Calculated properties

We ran HSE06 on the neutral C interstitial ($\mathrm{C_{i}}$) in SrCuGaSi$_2$ (#119) (25-atom simulation cell) and found that its near-Fermi-level density of states (DOS, window half-width ≈ 0.4 eV) is 0.230 states/eV per atom. We ran r2SCAN+SOC on SrAgCuGe$_2$ (#119) and found that its near-Fermi-level density of states (DOS, window half-width ≈ 0.4 eV) is 0.320 states/eV per atom. When Fe substituting for Mn ($\mathrm{Fe_{Mn}}$) in pyrolusite (manganese dioxide) (sublattice concentration 1/8) is calculated with WC, the near-Fermi-level density of states (DOS, window half-width ≈ 0.4 eV) is 0.321 states/eV per atom, the spin polarization near the Fermi level is 19.07 %, the net spin magnetization integrated over the cell is 0.699 μB and the largest local magnetic moment (spin contribution) is 2.479 μB. We ran HSE06 on a neutral Sn antisite on the Ge site ($\mathrm{Sn_{Ge}}$) in Sr$_2$SnGe$_2$ (#127) (30-atom simulation cell) and found that its near-Fermi-level density of states (DOS, window half-width ≈ 0.4 eV) is 0.359 states/eV per atom. We ran optB88-vdW on Pt substituting for Al ($\mathrm{Pt_{Al}}$) in B2 PdAl (sublattice concentration 1/16) and found that its near-Fermi-level density of states (DOS, window half-width ≈ 0.4 eV) is 0.296 states/eV per atom. We ran HSE06 on Al substituting for Pt ($\mathrm{Al_{Pt}}$) in Y$_2$Pt (#62) (sublattice concentration 1/8) and found that its near-Fermi-level density of states (DOS, window half-width ≈ 0.4 eV) is 0.742 states/eV per atom. When Ba2CuPd5O8 (P-4m2) is calculated with r2SCAN, the near-Fermi-level density of states (DOS, window half-width ≈ 0.4 eV) is 0.307 states/eV per atom and the formation energy referenced to the Pm$\bar{3}$n phases of BaCu$_3$O$_4$ and BaPd$_3$O$_4$ is -10.01 meV per atom. We ran HSE06 on Y5Sn3 (P63/mcm) and found that its near-Fermi-level density of states (DOS, window half-width ≈ 0.4 eV) is 0.455 states/eV per atom.